DFT results

According to r2SCAN on HSE06 geometries, the C–vacancy complex (C_O–V_O) in o-hafnium(IV) oxide (Pca21, orthorhombic) (charge -1, spin 1/2, on the O site with 3 Hf at a mean 2.10 Å and the O site with 4 Hf at a mean 2.18 Å, about C1 symmetry, nucleus: Hf with 6 O at 2.09 to 2.21 Å, with the most spin) (remark: hardly checked against measurements for such a metal; this charge is never the stable one; the electron may be partly the host's own; the orbital term is left out, and may be large; the isotropic part lacks core polarization) has a ¹⁷⁷Hf isotropic hyperfine parameter a_iso of 301 MHz and a dipolar ¹⁷⁷Hf hyperfine coupling constant T (A∥ = a_iso + 2T) of 15.5 MHz.